Q: What does r2SCAN ΔSCF on r2SCAN+rVV10 geometries give for a Si atom (in Cl3Si; bonded to 3 Cl, and to O of the surface) of reacted SiCl4 (split into Cl3Si (on O) and Cl (on Al)) on OH-terminated α-Al$_2$O$_3$(1$\bar{1}$02) with terminal and bridging OH densities of 4.1 and 4.1 nm⁻², respectively (coverage 0.82 per nm²) (remark: its lab check passed, but had no case like this; other products may be lower)?
A: The BE(Si 2p3/2) relative to E$_{vac}$ of the surface prior to adsorption (single-line experimental calibration) is 109.45 eV.

Q: What does r2SCAN ΔSCF on r2SCAN+rVV10 geometries give for a surface Si atom (bonded to Si and 2 Ge, and to Si of the adsorbate; 0.1 Å below the adsorbate-free surface's top heavy atom) beside the adsorbed product of the step Si-H* + Si2Cl6 → Si-Si(SiCl3)Cl2* + HCl (SiCl3 = trichlorosilyl) on Si0.5Ge0.5(100)-(2×1), with one H on each dimer atom (coverage 0.82 per nm²) (remark: its lab check passed, but had no case like this; one random arrangement of the alloy; the product may have lower forms)?
A: The BE(Si 2p3/2) relative to E$_{vac}$ of the surface prior to adsorption (single-line experimental calibration) is 104.08 eV, the Si 2p3/2 binding energy shift relative to the substrate peak is 0.13 eV, the initial-state term of ΔE$_B$(Si 2p3/2) relative to the substrate line is 0.06 eV and the core-hole screening contribution to the Si 2p3/2 BE shift relative to the substrate signal is 0.07 eV.

Q: What does r2SCAN ΔSCF on r2SCAN+rVV10 geometries give for a Si atom (bonded to 2 Cl, and to O of the surface) of intact adsorbed SiCl2 on hydroxylated α-quartz SiO$_2$(0001) (9.7 geminal OH/nm²) (coverage 0.70 per nm²) (remark: its lab check passed, but had no case like this)?
A: The BE(Si 2p3/2) relative to E$_{vac}$ of the surface prior to adsorption (single-line experimental calibration) is 107.65 eV, the Si 2p3/2 binding energy shift relative to the substrate peak is -1.04 eV, the initial-state term of ΔE$_B$(Si 2p3/2) relative to the substrate line is -0.85 eV and the core-hole screening contribution to the Si 2p3/2 BE shift relative to the substrate signal is -0.19 eV.

Task: estimate the RPBE ΔSCF on r2SCAN+rVV10 geometries result for a surface Si atom (bonded to 4 Ni and Si, and to N of the adsorbate; 0.2 Å above the adsorbate-free surface's top heavy atom) beside reacted SiMe3(NHSiMe3) (split into C3H9Si (on Si) and C3H10NSi (on Si)) on clean (010)-oriented NiSi surface (Pnma convention, b shorter than a and c) (coverage 0.44 per nm²) (remark: its lab check passed, but had no case like this; the thin slab distorts; the surface is metastable, as it has a lower form; other products may be lower).
Answer: Si 2p3/2 binding energy (referenced to the Fermi level, calibrated to one measured line) 99.65 eV and Si 2p3/2 binding energy shift relative to the substrate peak -0.03 eV